Calculations on ordered Ga0.5Al0.5P(11-20) (#160) (3.9 Å thick layer) with HSE06@PBE yield a conduction band minimum below the vacuum level of 3.46 eV.